Simulation summary

r2SCAN meta-GGA run on LaRh2ZnSi in P4/nmm finished: shear modulus = 52.2 GPa, Young's modulus = 139 GPa, Poisson ratio = 0.33, density = 8.14 g/cm³, hydrostatic bulk modulus = 136 GPa, universal anisotropy index = 0.15
r2SCAN meta-GGA run on PdCu3Zn4 in I4/mmm finished: shear modulus = 43.0 GPa, Young's modulus = 117 GPa, Poisson ratio = 0.36, density = 9.00 g/cm³, hydrostatic bulk modulus = 140 GPa, universal anisotropy index = 5.9
r2SCAN meta-GGA run on Cu10Zn4FeGe5S20 in C2 finished: shear modulus = 36.6 GPa, Young's modulus = 95.7 GPa, Poisson ratio = 0.31, density = 4.39 g/cm³, hydrostatic bulk modulus = 83.3 GPa, universal anisotropy index = 0.88
r²SCAN+rVV10 run on AgNb2PS10 in C2/c finished: shear modulus = 12.3 GPa, Young's modulus = 31.9 GPa, Poisson ratio = 0.30, density = 3.56 g/cm³, hydrostatic bulk modulus = 22.6 GPa, universal anisotropy index = 4.0
r2SCAN meta-GGA run on Mg2InTaN4 in I-42m finished: shear modulus = 62.9 GPa, Young's modulus = 164 GPa, Poisson ratio = 0.30, density = 6.06 g/cm³, hydrostatic bulk modulus = 140 GPa, universal anisotropy index = 0.92
r²SCAN+rVV10 run on Ba6S5 in C2/m finished: shear modulus = 21.5 GPa, Young's modulus = 53.8 GPa, Poisson ratio = 0.25, density = 4.21 g/cm³, hydrostatic bulk modulus = 36.1 GPa, universal anisotropy index = 0.84
r2SCAN meta-GGA run on ZrRh in Pnma finished: shear modulus = 50.3 GPa, Young's modulus = 137 GPa, Poisson ratio = 0.36, density = 8.91 g/cm³, hydrostatic bulk modulus = 165 GPa, universal anisotropy index = 0.25
r2SCAN meta-GGA run on ScNiPtCu in Pmmm finished: shear modulus = 69.6 GPa, Young's modulus = 183 GPa, Poisson ratio = 0.32, density = 10.8 g/cm³, hydrostatic bulk modulus = 167 GPa, universal anisotropy index = 0.36
r2SCAN meta-GGA run on ScZrRh in Cmcm finished: shear modulus = 50.3 GPa, Young's modulus = 130 GPa, Poisson ratio = 0.30, density = 6.97 g/cm³, hydrostatic bulk modulus = 105 GPa, universal anisotropy index = 0.37
r2SCAN meta-GGA run on Ca5Pd2 in C2/c finished: shear modulus = 15.0 GPa, Young's modulus = 38.9 GPa, Poisson ratio = 0.30, density = 3.26 g/cm³, hydrostatic bulk modulus = 31.6 GPa, universal anisotropy index = 0.40
r2SCAN meta-GGA run on MgZr12Al3 in P4/mmm finished: shear modulus = 54.4 GPa, Young's modulus = 137 GPa, Poisson ratio = 0.26, density = 5.84 g/cm³, hydrostatic bulk modulus = 96.7 GPa, universal anisotropy index = 0.55
r²SCAN+rVV10 run on BaAg2SiTe2Se2 in C2 finished: shear modulus = 14.2 GPa, Young's modulus = 37.3 GPa, Poisson ratio = 0.31, density = 5.79 g/cm³, hydrostatic bulk modulus = 29.6 GPa, universal anisotropy index = 1.3